Cr1 F6 Sb1 (#148); r2SCAN50; maximum site-projected spin moment 2.619 Bohr magnetons
Ga1 In1 P1 Sb1 (#25), uniaxially strained by +3% along [100], zero transverse strain; PBEsol+D3(BJ); strain energy E<sub>s</sub> 7.201 meV/atom; σ<sub>uniaxial</sub> (tensile > 0) 2.872 GPa
L11 PtCu, pressure: 9 GPa; MACE-MPA-0 (machine-learned potential) (remark: without LO-TO splitting); maximum zone-center phonon frequency (no LO-TO splitting) 249 cm^-1
Ra1 Te3 (#113); PBEsol+SOC (remark: doubtful); conduction-band effective mass 0.22 m0